With HISS, we obtain for the (100) surface of Al3B2As5 in Imm2 (5.6 Å film) an electron affinity χ of 5.12 eV. Calculations on ZnPtCe in Pnma, No. 62 with GGA-PBEsol (remark: doubtful) yield a magnetic moment per atom of 0.00 Bohr magnetons per atom. With r²SCAN, we obtain for neutral antisite Sc on the Y sublattice in ScY2La3Te6 in C2/m, No. 12 (36-atom cell) a density of states N(E) averaged over approximately EF ± 0.4 eV of 0.686 states/eV per atom. With optB86b-vdW, we obtain for Cu4AuHf in F-43m, No. 216 a density of states N(E) averaged over approximately EF ± 0.4 eV of 0.426 states/eV per atom. With r²SCAN, we obtain for a (10-10)-cut slab of Ni5Mn (about 7 Å thick ({11-20} on the underlying hexagonal axes), with Co for the outermost Ni) a magnetic moment per atom of 1.58 Bohr magnetons per atom. With optB88-vdW, we obtain for a Sn-for-Ga substitution in ordered Ba0.5Sr0.5Ga2O4 in Imm2, No. 44 (1 in 8) a M_tot per cell of 0.969 μ_B and a maximum atom-resolved spin moment of 0.329 μ_B. With r²SCAN, we obtain for the neutral O vacancy (site 5 of 5) in ordered Mg0.2Cd0.2Zn0.6O in Cm, No. 8 (30-atom cell) a mean outward NN displacement Δr around the defect of -0.160 Å and a largest displacement of a host atom of 0.355 Å. Calculations on the (100) surface of NiMgP in P4/nmm, No. 129 (9.4 Å film) with HSE (remark: doubtful: it includes the strain energy of another functional's geometry) yield a specific surface energy of 1.15 J m⁻². With r2SCAN+D3(BJ), we obtain for Po6Bi2As4Se3 in C2/m, No. 12 (remark: doubtful: the gap is so narrow that the bands may be inverted) a directionally averaged hole effective mass (harmonic mean) of 0.172 mₑ. With r²SCAN, we obtain for a Pb-for-Ga substitution (next to 6 Ga, 1 Pd and 7 Ru) in Ga6PdRu5 in C2/m, No. 12 (1 in 12) a density of states N(E) averaged over approximately EF ± 0.4 eV of 0.481 states/eV per atom. Calculations on a neutral Hf-on-Ni antisite in Hf4NiAl in I422 (24-atom cell) with GGA-PBEsol yield a density of states N(E) averaged over approximately EF ± 0.4 eV of 1.019 states/eV per atom. With vdW-DF2, we obtain for ZrSc3 in P-6m2, No. 187 a density of states N(E) averaged over approximately EF ± 0.4 eV of 1.657 states/eV per atom.